Compound  Symmetry  Case  Method  Remark  Result
rhombohedral MgFeC2O6  R-3  -  B3PW91  -  magnetic moment 0.4 μB per atom
tetragonal V3O  I-42m  -  PBEsol  -  lowest optical phonon at the zone centre (negative if imaginary) 111.4 cm⁻¹
CoNi2Ga  P4/mmm  -  r2SCAN+SOC  -  density of states within about 0.2 eV of the Fermi level 0.586 states/eV per atom; largest spin moment on one atom 1.776 μB; largest orbital moment on one atom, in size 0.077 μB
orthorhombic La2Co4SiGeN2  Amm2  spins alternating (010) planes  PBEsol  -  magnetic moment 0.0 μB per atom
orthorhombic FeTl5Cd  Ama2  -  PBEsol  -  formation energy 0.3 eV per atom
rhombohedral Ta3WC3  R3m  -  MACE-MPA-0 (machine-learned potential)  -  volume 12 Å³ per atom
wurtzite MgTe  P6_3mc  -  LDA  -  hole mass (harmonic mean over directions) 0.437 m_e
TiWMoCo  Imm2  -  PET-OMat-S (machine-learned potential)  -  volume 15 Å³ per atom
monoclinic Rb2ScSbSe4  P2/m  -  r2SCAN  doubtful  hole mass (harmonic mean over directions) 0.560 m_e
cubic Ge3Cl8  F-43c  at 2 GPa  rVV10  -  electron effective mass 0.88 electron masses
SrPb5Te6  C2/m  on the lattice of SrCa5Te6  r2SCAN  -  mean distance to the nearest neighbour 3.206 Å; mean distance from the Pb site to its 6 nearest neighbours 3.216 Å
WMo2S2Se2Te2  P3m1  -1% biaxial strain in the (0001) plane  LDA  -  computed band gap 0.0 eV
tetragonal TiV5Cr2  I4/mmm  -  HSE06  doubtful: it includes the strain energy of another functional's geometry  formation energy 0.3 eV per atom
rhombohedral MgHg3S4  R3m  +3% biaxial strain in the (11-20) plane  HSE06  -  computed band gap 0.8 eV
trigonal BaCuAlF6  P312  at 1.5 GPa  HSE06  -  volume 15 Å³ per atom
CsMg3ZnPAs2  Pmm2  -  PBEsol  -  electron effective mass 0.27 electron masses